Simulation summary

formula; space group; theory; volume [Å³ per atom]
TlMn3O8; C2/m; r2SCAN+U; 13.9